First-principles data

1. GaAs in F-43m, in compression along [100], other stresses relaxed: DFT (r2SCAN) initial modulus of elasticity 86 GPa
2. TaN in P6̄m2, No. 187, WC-type structure, in tension along [10-10], other stresses relaxed: DFT (r2SCAN) initial modulus of elasticity 595 GPa
3. ZnO in P63mc, wurtzite structure, in tension along [2-1-10], other stresses relaxed: DFT (r2SCAN) initial modulus of elasticity 120 GPa
4. NiAl in Pm3̄m, No. 221, in tension along [211], other stresses relaxed: DFT (r2SCAN) initial modulus of elasticity 223 GPa
5. GaN in P6₃mc, No. 186, wurtzite structure, in compression along [10-10], other stresses relaxed: DFT (r2SCAN) initial modulus of elasticity 302 GPa
6. SiO₂ in P3₁21, No. 152, α-quartz structure, in compression along [10-10], other stresses relaxed: DFT (r2SCAN) initial modulus of elasticity 76 GPa
7. CoSi₂ in Fm3̄m, No. 225, fluorite-type structure, in compression along [100], other stresses relaxed: DFT (r2SCAN) initial modulus of elasticity 143 GPa
8. Ga₂O₃ in C2/m, No. 12, β-gallia-type structure, axes b < c < a, β = 104°, in tension along [001], other stresses relaxed: DFT (r2SCAN) initial modulus of elasticity 251 GPa
9. AlN in P63mc, wurtzite structure, in compression along [2-1-10], other stresses relaxed: DFT (r2SCAN) initial modulus of elasticity 351 GPa
10. MgO in Fm3̄m, No. 225, in tension along [110], other stresses relaxed: DFT (r2SCAN) initial modulus of elasticity 337 GPa